We ran PBE0-D3(BJ) on r2SCAN+rVV10 geometries on one Ar atom in amorphous phase of ZrSiO4 (remark: not checked against measurements; a learned potential made the glass) and found that its median permeation activation energy EP (5 cells, maximum along the most favorable pathway through the glass, measured from the free gas) is 2.47 eV and its median of ETS − E_min for diffusion over 5 cells (TS: highest point of the easiest path through the glass, min: lowest-energy site) is 2.34 eV. When one HCl molecule in a-SiO2 (normal density, bond-switching model) (at one cell's bottleneck, in a ring of 7 Si and 7 O atoms, centred 2.27 Å from the nearest atom of the undisturbed glass, closest contact H to O 1.92 Å) is calculated with r2SCAN+rVV10 (remark: not checked against measurements; the glass is a bond-switching model; the top is approximate, as no saddle converged), the gas permeation barrier, taken as the maximum insertion energy along the easiest path through the glass with respect to the free gas is 1.00 eV, the activation energy for diffusion, from the most stable site to the top of the easiest path through the glass is 1.38 eV and the zero-point energy correction to the permeation barrier is 0.08 eV.